Task: estimate the r²SCAN result for a (001) slab of DySe (thickness ~12 Å, Y replacing the outermost Dy atoms) (remark: doubtful: the cells may be in different spin or electronic states, so their differences needn't come from the stated change).
Answer: density of states N(E) averaged over approximately EF ± 0.2 eV 1.764 states/eV per atom, spin polarisation in the vicinity of the Fermi level -74.60 % and highest spin magnetic moment among all atomic sites 4.431 μ_B

Q: What does PBEsol give for CrMoO8Sm2 [I-4m2, no. 119] (remark: doubtful: the cell and its end members may not have kept one structure)?
A: The mixing enthalpy with respect to I41/amd SmCrO4 and I41/amd SmMoO4 is -7.679 meV/atom.